monoclinic Sr₂ZrRuO₆ (space group C2/m)
functional: revTPSS
remark: doubtful: it includes the strain energy of another functional's geometry
E_form: -2.55 eV per atom

orthorhombic Y₃Sc₄GaN₈ (space group Pmmm)
functional: DFT (PBEsol)
E_form: -1.64 eV per atom

Sb2Al2P3As (space group Amm2)
functional: DFT (PBE)
E_form: 0.00 eV per atom

monoclinic LiAgGa₂ (space group P2/m)
functional: DFT (PBEsol)
E_form: -0.19 eV per atom

Sc3InN4 (space group C2/c)
functional: SevenNet-l3i5 (machine-learned potential)
E_form: -1.38 eV per atom

tetragonal HfTa₂Nb₂N₅ (space group I4/mmm)
functional: DFT (PBE)
remark: doubtful: it includes the strain energy of another functional's geometry
E_form: -1.30 eV per atom

WMoN2 (space group Cc)
functional: DFT (PBE)
remark: doubtful: it includes the strain energy of another functional's geometry
E_form: -0.31 eV per atom

tetragonal Ba₂BiTaO₆ (space group P4/mmm)
functional: LAK
remark: doubtful: it includes the strain energy of another functional's geometry
E_form: -2.65 eV per atom

monoclinic Ga₂O₃
functional: DFT-LDA
remark: doubtful: it includes the strain energy of another functional's geometry
E_form: -2.20 eV per atom
lab value: formation enthalpy -256 kcal/mol

tetragonal Pb₃STe₂ (space group I4/mmm)
functional: r2SCAN+rVV10
remark: doubtful: it includes the strain energy of another functional's geometry
E_form: -0.52 eV per atom

In2PAs (space group Pmn21)
functional: DFT-LDA
E_form: -0.21 eV per atom

cubic Mo₄Mn₂C (space group Fd-3m)
functional: DFT (PBE)
E_form: -0.02 eV per atom

SnAl2 (space group Immm)
functional: PET-MAD-S 1.6 (machine-learned potential)
E_form: 0.22 eV per atom

SbGaAl6N8 (space group Pm)
functional: PBE+D3(BJ)
remark: doubtful: it includes the strain energy of another functional's geometry
E_form: -0.99 eV per atom

HfO2 (space group P42/nmc)
functional: MACE-MPA-0+D3(BJ) (machine-learned potential)
E_form: -3.77 eV per atom
lab value: HfO2 (phase not stated): formation enthalpy -271 kcal/mol (298 K)

orthorhombic Ba₂Ni₃As₂P₂ (space group Ibam)
functional: DFT (PBE)
E_form: -0.73 eV per atom

trigonal Ga₅AlAs₆ (space group P3m1)
functional: DFT (PBEsol)
E_form: -0.33 eV per atom

trigonal Sn₄Ta₄C₅Ge₃ (space group P3m1)
functional: optB88-vdW
remark: doubtful: it includes the strain energy of another functional's geometry
E_form: 0.38 eV per atom

PbCrSi (space group C2)
functional: SevenNet-l3i5 (machine-learned potential)
E_form: 0.27 eV per atom

orthorhombic Ta₂MoRu₃Si₃ (space group Amm2)
functional: DFT (PBEsol)
E_form: -0.59 eV per atom

monoclinic CoPt₃GeSi₃ (space group Pm)
functional: DFT (r2SCAN)
remark: doubtful: it includes the strain energy of another functional's geometry
E_form: -0.58 eV per atom

ZrAlCSi (space group R3m)
functional: DFT (PBE)
E_form: -0.27 eV per atom

monoclinic Ti₄AlSiC₂ (space group Pm)
functional: DFT (PBEsol)
E_form: -0.65 eV per atom

monoclinic SnSiSe₄ (space group P2)
functional: PBE+D3
E_form: -0.25 eV per atom